{"compound": "VPd3Ni2Si2Ge", "space_group": "Pm", "method": "SevenNet-l3i5 (machine-learned potential)", "remark": "doubtful: the cell and its end members may not have kept one structure", "mixing energy relative to VPd3Ni2Si3 and VPd3Ni2Ge3 in the Amm2 structure [meV atom⁻¹]": -20.59}